crystal & symmetry & case & functional & HSE06+SOC band gap of the bands used [eV] \\
\hline
CaBi2Se4 & R-3m, no. 166 & - & r2SCAN's bands fitted to HSE06's (with spin-orbit coupling) & 0.34 \\
stannite Cu2CdSiTe4 & I-42m, no. 121 & - & r2SCAN's bands fitted to HSE06's (with spin-orbit coupling) & 1.09 \\
Y2WO6 & P2/c & - & r2SCAN's bands fitted to HSE06's (with spin-orbit coupling) & 4.88 \\
Ga3O3(AsO4) & R3m, no. 160 & - & r2SCAN's bands fitted to HSE06's (with spin-orbit coupling) & 4.64 \\
SrLaO2Br & Cmcm, no. 63 & - & r2SCAN's bands fitted to HSE06's (with spin-orbit coupling) & 4.26 \\
CaCu2O4 & I4_1/a, no. 88 & - & r2SCAN's bands fitted to HSE06's (with spin-orbit coupling) & 2.29 \\
Cu2InAlTe4 & I-4, no. 82 & - & r2SCAN's bands fitted to HSE06's (with spin-orbit coupling) & 1.54 \\
InI2 & Pnna & - & r2SCAN's bands fitted to HSE06's (with spin-orbit coupling) & 2.06 \\
K2GeP2 & Ibam, no. 72 & - & r2SCAN's bands fitted to HSE06's (with spin-orbit coupling) & 1.91 \\
tetragonal AgInS2 & - & temperature: 600, bands: hse06, carriers: electrons, doping: 19 & r2SCAN's bands fitted to HSE06's (with spin-orbit coupling) & 1.48 \\
Ba4Cu2O7 & C2/m & temperature: 900, bands: hse06, carriers: electrons, doping: 19 & r2SCAN's bands fitted to HSE06's (with spin-orbit coupling) & 1.93 \\
Mg2HgCdSe4 & I-42m, no. 121 & - & r2SCAN's bands fitted to HSE06's (with spin-orbit coupling) & 1.88 \\
Mg3Se2S & Cc & - & r2SCAN's bands fitted to HSE06's (with spin-orbit coupling) & 3.70 \\
Pb2Te3 & C2/c, no. 15 & - & r2SCAN's bands fitted to HSE06's (with spin-orbit coupling) & 0.42 \\
Sc4SeS5 & Cm, no. 8 & temperature: 600, bands: hse06, carriers: electrons, doping: 19 & r2SCAN's bands fitted to HSE06's (with spin-orbit coupling) & 1.67 \\
α-KNO3 & Pnma, no. 62 & - & r2SCAN's bands fitted to HSE06's (with spin-orbit coupling) & 5.12 \\
CdInSbTe & Pca2_1, no. 29 & temperature: 600, bands: hse06, carriers: holes, doping: 19 & r2SCAN's bands fitted to HSE06's (with spin-orbit coupling) & 0.75 \\
CuPt-ordered GaAlAs2 & R3m, no. 160 & - & r2SCAN's bands fitted to HSE06's (with spin-orbit coupling) & 1.58 \\
rucklidgeite (PbBi2Te4) & - & - & r2SCAN's bands fitted to HSE06's (with spin-orbit coupling) & 0.19 \\
Ag2BeSiTe4 & I-42m, no. 121 & temperature: 900, bands: hse06, carriers: holes, doping: 19 & r2SCAN's bands fitted to HSE06's (with spin-orbit coupling) & 0.66 \\
ZnPdF6 & R-3 & - & r2SCAN's bands fitted to HSE06's (with spin-orbit coupling) & 3.93 \\
SrIn2As2 & P2/m & - & r2SCAN's bands fitted to HSE06's (with spin-orbit coupling) & 0.81 \\
Mg4Se3S & R3m, no. 160 & - & r2SCAN's bands fitted to HSE06's (with spin-orbit coupling) & 3.56 \\